Calculated properties

| Crystal | Symmetry | System | Theory | Remark | Result |
|---|---|---|---|---|---|
| Ni(CH2CHCH2)Cp adsorbed on Al/Ni-terminated NiAl(110) precovered with 12.8 Al per nm² | - | 0.94 nm² cell | r2SCAN+rVV10//rev-vdW-DF2 | the same calculation in rev-vdW-DF2 missed its lab check on clean surfaces | energy of formation relative to gaseous CpNi(C3H5) -1.96 eV |
| Mo(110)–monoclinic HfO2(010)–Mo(110) junction with O added at an areal density of 5.6 nm⁻² | - | O atom (bonded to 2 Hf at 2.00 to 2.07 Å and 1 Mo at 2.20 Å; 2.8 Å from the defect's centre; 2.0 Å into the monoclinic HfO2(010) from the electrode's outer plane) at Si on Mo's site (0.4 Å into the electrode from the electrode's outer plane) in a stack | PBEsol ΔSCF on r2SCAN geometries | atoms' shifts narrowly missed their lab check; one small model of the interface; includes a wider rearrangement of the stack; the shift's zero is unsure by a few tenths of an eV | O 1s core-level binding-energy shift ΔEB from the mean peak position 3 to 5.5 Å from the metal in monoclinic HfO2(010) with the defect absent -0.82 eV; O 1s core-level shift in the initial-state approximation, referenced to the average over sites 3–5.5 Å from the metal in defect-free m-HfO2(010) -0.25 eV; core-hole screening contribution to the O 1s BE shift, referenced to the average over sites 3–5.5 Å from the metal in defect-free m-HfO2(010) -0.57 eV |
| a-In-Zn-O (cation ratio In:Zn = 2:1) | - | O atom (bonded to 2 In and 1 Zn; 3.43 Å from the defect) at an O vacancy holding one H (charge -1; as H on metal; the missing O was bonded to 3 In and 1 Zn; nearest metals In at 1.8 Å, In at 2.3 Å, Zn at 2.7 Å, In at 3.7 Å and In at 3.8 Å) | r2SCAN | such values missed their lab check; a learned potential made the glass; it may ionize in a larger cell; metals trap two of the electrons, and in HSE06 such forms are almost never as stable as charge +1 | oxygen-17 quadrupolar coupling C_Q 4.97 MHz; electric field gradient asymmetry parameter 0.24 |
| aqueous hydrolysis of the Si-O bond of the silicon cluster model SiH(SiH3)2-OH | - | pure water, 3 explicit water molecules added, via the associative pathway | PBE0-D3(BJ)/SMD//B3LYP-D4 | this method missed its lab check | overall free-energy barrier ΔG‡ (25 °C, largest climb from the reactants or any earlier minimum) 89.3 kJ mol⁻¹; log10 k (Eyring, per bond, k in s⁻¹, 25 °C, pure water) -2.9 |
| TiCpCl2 adsorbed on Si/Ti-terminated Ti5Si3(0001) | - | - | rev-vdW-DF2 | this method missed its lab check; the program warned about an electronic state; an adsorbate's ring lies on the surface, and has nearly left its metal | E_form using solid Ti and CH4, HCl and H2 gases as references -1.22 eV |
| Nb3B4 | Immm | - | LAK | not checked against measurements | specific Sharvin conductance, (001) plane 0.613 ×10¹⁵ S/m²; specific Sharvin conductance, (100) plane 0.804 ×10¹⁵ S/m²; specific Sharvin conductance, (010) plane 0.711 ×10¹⁵ S/m²; specific Sharvin conductance, (110) plane 0.721 ×10¹⁵ S/m²; specific Sharvin conductance, (101) plane 0.797 ×10¹⁵ S/m²; specific Sharvin conductance, (011) plane 0.706 ×10¹⁵ S/m² |
| Al3Hf | I4/mmm | unsupported 2.88-nm-thick nanosheet with (001) faces, made, tI8 D0₂₂ lattice, 13 layers thick, both surfaces Al-terminated, at 300 K, conduction along [110] | PBEsol + non-self-consistent spin-orbit coupling on rescaled r2SCAN geometries | not checked against measurements | ballistic conductance per unit width G/W 14.1 G₀/nm; ballistic electrical conductance divided by cross-section area 0.381 ×10¹⁵ S/m²; specific ballistic conductance (G/A) divided by its bulk value 0.834; conductivity ratio σ/σ_bulk assuming equal, constant relaxation times 0.633 |
| p(2×2) asymmetric-dimer reconstruction of clean Ge(100) | - | Si atom (in Cl5Si2; bonded to 3 Cl and Si) of reacted Si2Cl6 (split into Cl5Si2 (on Ge) and Cl (on Ge)), areal coverage of 0.78 per square nanometer | HSE06 ΔSCF on r2SCAN+rVV10 geometries | not checked against measurements; other products may be lower | BE(Si 2p3/2) − BE(Si 2p3/2, Si bonded to 3 Cl and Si in Si2Cl6 gas) -1.62 eV |
| cubic Y2O3 | Ia-3 | N on O's site next to a vacancy of Y, charge 0, spin 1, on the Y site with 6 O at a mean 2.28 Å, about C1 symmetry, nucleus: Y with 5 O at 2.16 to 2.29 Å and 1 N at 2.70 Å, 2.7 Å from the atom with the most spin | HSE06 | the isotropic part lacks core polarization | ⁸⁹Y HFC principal value (smallest in magnitude) -4.43 MHz; ⁸⁹Y hyperfine A-tensor eigenvalue of second-largest magnitude -4.44 MHz; yttrium-89 principal hyperfine coupling of greatest magnitude -7.91 MHz |
| *SiH2OC(CF3)(CHC(CF3)(O)) dissociation to *hfac + *SiH2 on Rh(100) | - | hfac: hexafluoroacetylacetonate | rev-vdW-DF2 | the saddle is mainly another motion than the bond's breaking; a reactant or product has no intact minimum; further bonds break past the saddle | O–Si distance in the transition state, breaking bond 1.78 angstrom; ν_imag of the transition state (magnitude, slab frozen) 67 cm⁻¹; net adsorbate charge at the transition state from Bader analysis -0.46 e; E_ZPE(TS) − E_ZPE(IS) -0.03 eV |
| amorphous As2Se3 network | - | one triplet O2 molecule, bottleneck of one cell, d(center–nearest atom) = 1.95 Å in the unperturbed host, guest–host d_min = 2.74 Å for O···As | rev-vdW-DF2 on r2SCAN+rVV10 geometries | not checked against measurements; a learned potential made the glass; the search can miss sites where the gas takes an electron or reacts; the top is approximate, as no saddle converged | ETS − E_gas for permeation (TS: highest point of the easiest path through the glass, gas: free-gas reference state) 0.47 eV; diffusion barrier (highest point on the lowest-barrier path through the glass, relative to the lowest-energy site) 0.62 eV |
| Si0.5Ge0.5(100)-(2×1), with one H on each dimer atom, then modified (H replaced by F: 1.6 per nm²) | - | recoil ejection of SiF from the surface, kick along the outward normal to the group SiF as a whole, which has 1 Si-Si and 2 Si-Ge bonds to the surface and whose Si lies 1.55 Å below the highest atom, 1.22 nm² cell at 0 K, one trajectory after a recoil of 7.872 eV | r2SCAN molecular dynamics | - | ΔE_pot(t = 10.3 fs) 1.13 eV; ΔE_pot(t = 19.3 fs) 2.74 eV; ΔE_pot(t = 32.8 fs) 4.41 eV; ΔE_pot(t = 47.8 fs) 4.96 eV; ΔE_pot(t = 64.3 fs) 5.24 eV; ΔE_pot(t = 83.8 fs) 5.68 eV |
| wurtzite gallium nitride | - | Fe on the Ga site adjacent to Li on the Ga site (FeGa–LiGa), charge -2, spin 5/2, about Cs symmetry, nucleus: Fe with 4 N at 1.88 to 2.02 Å, part of the defect and with the most spin | DD-PBE0 on HSE06 geometries | - | integrated spin magnetization in the atom's Voronoi volume 4.039 electrons |
| Si(100)-(2×1), with one H on each dimer atom, after adding 5.1 HCl per nm² | - | one impact of a neutral 25 eV Ar atom, incidence normal to the surface, impact site 0.1 Å from the uppermost Si atom, passing 1.65 Å from Cl sitting 1.1 Å above the top and 0.10 Å from Si sitting at the top, target at 0 K, depths relative to the host's topmost atom, positive down | r2SCAN molecular dynamics | one trajectory, not a mean | depth of the incident particle at 45.7 fs -1.40 angstrom; depth of the incident particle at 69.9 fs -1.96 angstrom; depth of the incident particle at 92.1 fs -2.57 angstrom |
| InGaZnO4 quenched into the amorphous state at 3 K ps⁻¹ | - | O atom (bonded to 3 In and 1 Ga; 3.10 Å from the defect) at interstitial H (charge +1; as a hydroxyl; nearest metals In at 2.6 Å, In at 2.6 Å, In at 2.6 Å, Zn at 2.7 Å and Zn at 3.0 Å) | r2SCAN | not checked against measurements; a learned potential made the glass; without the cell's charged background, about 0.2 eV higher per unit of positive charge; with the core hole its sign may differ | initial-state O 1s core-level binding energy shift relative to the O average in the defect-free film 0.47 eV; O 1s BE shift (initial state only, same atom, defective minus pristine) -0.01 eV |
| α-cristobalite SiO2(101) with 4.9 single silanols per nm² | - | band of the Si-O stretch of OH bonded to Si (mixed with the motion of the slab's own bonds; the higher in wavenumber of 2 such; 2 modes per cell) at the reacting site after the step O-SiMe3* + SiCl4 → O-SiCl3* + SiMe3Cl (earlier: SiMe3(NMe2) binds at O-H and loses NMe2 as HNMe2), 1.6 nm² cell | rev-vdW-DF2 | the product may have lower forms | d_avg of the bonds involved in the stretching mode 1.629 angstrom |
| 4H-silicon carbide | P63mc | Fe on the C site (FeC), 4H polytype, quasi-cubic (k) C site, q = +1, 1 unpaired electron, Fe relaxed off-site into an interstitial-plus-vacancy-like configuration, no free-carrier scattering, 1×10²⁰ cm⁻³ | PBEsol (partly with r2SCAN force constants) + T-matrix and Boltzmann transport | the same calculation in r2SCAN missed its lab check on dopants that give free carriers; the defect's scattering is probably a little low; leaves out scattering by the defect's spin or reorientation; from a small supercell, whose images affect the defect strongly | average rate of phonon scattering by defects at 2 THz 2.2 ns⁻¹; average rate of phonon scattering by defects at 3 THz 230 ns⁻¹; average rate of phonon scattering by defects at 4 THz 230 ns⁻¹; average rate of phonon scattering by defects at 6 THz 140 ns⁻¹; average rate of phonon scattering by defects at 8 THz 160 ns⁻¹; average rate of phonon scattering by defects at 12 THz 150 ns⁻¹ |
| amorphous Ga-Zn oxide (Ga:Zn = 5:1) | - | Ga atom (bonded to 5 O; 3.26 Å from the defect) at interstitial H (charge -1; as H on metal; nearest metals Ga at 1.7 Å, Ga at 1.9 Å, Ga at 2.7 Å, Ga at 3.3 Å and Ga at 3.4 Å) | r2SCAN | such values missed their lab check; a learned potential made the glass; usually not the lowest form at this charge | gallium-71 quadrupolar coupling C_Q -8.8 MHz; electric field gradient asymmetry parameter 0.75 |
| V_O–NH complex near the a-SiO2/β-Ga2O3(-201) interface | - | at a depth of 1.0 Å inside the β-Ga2O3, measured from interface 1 | HSE06 | one site in one model; the passivant doesn't stay bonded at the defect; this method missed its lab check | isotropic N-14 hyperfine coupling constant of the atom with the largest spin density, charge state +4 31.1 MHz |
| Si–H oxidation in Si(SiH3)3–H (Si model cluster) by HO2⁻(aq) | - | microsolvated by 2 additional H2O, c(etchant) = 1 mol/L, oxidation in multiple steps | PBE0-D3(BJ)/SMD//B3LYP-D4 | this method missed its lab check | overall free-energy barrier ΔG‡ (25 °C, largest climb from the reactants or any earlier minimum) 81.4 kJ mol⁻¹; log10 of the pseudo-first-order Eyring rate constant per bond in s⁻¹ at 25 °C and 1 mol/L etchant -1.5 |
| amorphous SiO2 capped with amorphous Hf0.5Zr0.5O2 | - | O atom (bonded to 1 Si at 1.64 Å and 2 Hf at 2.15 to 2.27 Å; 2.6 Å from the defect's centre; 0.2 Å into the amorphous SiO2 from the interface) at interstitial H (charge -1; 0.5 Å into the amorphous SiO2 from the interface) in a stack | r2SCAN ΔSCF on HSE06 geometries | atoms' shifts narrowly missed their lab check; one small model of the interface; includes a wider rearrangement of the stack | O 1s chemical shift relative to the same atom in the absence of the defect 0.61 eV |
| carbon (C) | Fd-3m | substitutional Al adjacent to substitutional Al (AlC–AlC), charge +1, spin 1/2, about Cs symmetry, nucleus: C with 4 C at 1.53 to 1.56 Å, 2.4 Å from the atom with the most spin | HSE06 | - | ¹³C hyperfine tensor eigenvalue with the smallest absolute value 10.9 MHz; principal ¹³C hyperfine coupling constant of intermediate magnitude 11.2 MHz; largest-magnitude principal value of the ¹³C hyperfine tensor 25.0 MHz; core contribution to A_iso(¹³C) -4.86 MHz |
| amorphous form of Ga2O3 | - | Ga atom (bonded to 4 O; to 5 O without the defect; 3.84 Å from the defect) at an O vacancy (charge 0; the missing O was bonded to 4 Ga; nearest metals Ga at 1.2 Å, Ga at 1.7 Å, Ga at 2.2 Å, Ga at 2.5 Å and Ga at 3.5 Å) | LAK on r2SCAN geometries | such values missed their lab check; a learned potential made the glass | gallium-71 quadrupolar coupling C_Q 22.9 MHz |
| thermal ALD of CuAl on Al/Cu-terminated η2-CuAl(001) (axes b < c < a) from Cu(P(CH3)3)(acac), then AlH3(N(CH3)3) | - | doses: 10 Pa for 2 s then 100 Pa for 10 s, with 5 s purges, acac: acetylacetonate | a mean-field microkinetic model on r2SCAN+rVV10//rev-vdW-DF2 (worse than guessing on published processes) | this model missed its lab check; growth from the precursor alone may be false; the model has no sink for the precursor's carbon, so any that stays limits growth; saturation is unsure, as dense layers rebuild the surface; the cycles deposit an excess of the co-reactant's metal, off the film's composition, with solid Al2O3 favoured; the amount may depend on the film's assumed reach; the co-reactant alone keeps depositing its own metal | net per-cycle Al growth at 400 °C 2.6e+06 atoms/nm²; net per-cycle Cu growth at 400 °C 6.0 atoms/nm² |
| reaction Al(N(CH3)2)2Br* → Al(N(CH3)2)Br* + N(CH3)2* on Al-terminated D023-ZrAl3(110) | - | - | r2SCAN+rVV10//rev-vdW-DF2 | the same calculation in rev-vdW-DF2 missed its lab check | ETS − EIS, with the adsorbed reactant as initial state 0.72 eV; transition-state level on the energy profile, with the gas-phase reactant as zero -2.50 eV |
| bare Au(111) | - | ordered monolayer of the sulfonic acid C12H26O3S (R-SO3H → RSO3* + ½ H2, R = dodecyl), 3.43 molecules per nm², 1 per cell | optB88-vdW on rev-vdW-DF2 geometries | not checked against measurements; noisy by about 0.05 eV; without the herringbone reconstruction | bare-surface work function Φ0 5.48 eV |
| (Ca, W) co-doped monoclinic ZrO2 (P21/c) with 3.12% Ca and 3.12% W on the cation sites | - | fully relaxed, single Zr30CaWO64 SQS | r2SCAN+rVV10 | not checked against measurements | polycrystalline bulk modulus in the Hill approximation 161 GPa; Hill-averaged shear modulus 91 GPa |
| alpha-quartz GeO2 | P3121 | vacancy of O, net spin 0 μB at charge +2 and 1 μB at charge +1 | r2SCAN | one charge is never the lowest (negative U); this method missed its lab check | (+2/+1) level relative to the valence band maximum 2.25 eV; (+2/+1) level's depth below the conduction band minimum 1.97 eV |
| adsorbate-free W(110) | - | band of the bend of CH bonded to two C and two W (mixed with the C-C stretch of CH bonded to two C and W; one mode per cell) at the reacting site after the step aniline → NHPh* + H* (aniline dissociates at a bond to H), A_cell = 1.1 nm² | r2SCAN+rVV10 | such values missed their lab check in r2SCAN+rVV10; the product may have lower forms | ω_harm 854 cm⁻¹ |
| the aqueous cleavage of the Si-N bond of Si(CH3)(OH)2-NHSiH3 (a cluster model of SiCN) by H3PO4 with H3O⁺ | - | 3 further explicit waters, etchant at 1 mol/L, its parts already together, associative path | ωB97M-V/C-PCM//B3LYP-D4 | this method missed its lab check; the change with temperature is unreliable; ωB97M-V's Si-N barriers are far below those from measured etch rates | log10 of the Eyring rate constant per bond (s⁻¹) at 80 °C and 1 M preassociated etchant 3.8; log10 of the Eyring rate constant per bond (s⁻¹) at 160 °C and 1 M preassociated etchant 3.3 |
| orthorhombic (Pca2_1) Hf0.5Zr0.5O2(001) ferroelectric capacitor with O-terminated RuO2(100) electrodes at zero bias | - | 8 cation planes thick, ordered alloy, rutile RuO2 strained to fit the film, abrupt single-domain model, polarization counted from cubic fluorite, with 1/2 O added for each outermost cation at its top interface, polarized away from the top interface | HSE06 band edges on the r2SCAN+rVV10 line-up | this method missed its lab check; sensitive to spin; the film became distorted at an interface | conduction-band offset from the electrode Fermi level (P away from the interface) 4.55 eV; electron Schottky barrier height with polarization pointing toward the interface 2.66 eV; hole injection barrier at the electrode from which the polarization points away 1.23 eV; hole injection barrier at the electrode to which the polarization points 3.12 eV |
| a free-standing (-111) film of 6 cation layers cut from monoclinic (P21/c) ZrO2 | - | bare, doped with 1 Al for Zr and 1 interstitial H per 44 Å² cell, dopants in the middle layers | r2SCAN+rVV10 | not checked against measurements | dopant-induced mean bond-vector change of cation layer 1 (counted from each surface and averaged over both faces) 0.06 angstrom; dopant-induced mean bond-vector change of cation layer 2 (counted from each surface and averaged over both faces) 0.07 angstrom; dopant-induced mean bond-vector change of cation layer 3 (counted from each surface and averaged over both faces) 0.17 angstrom |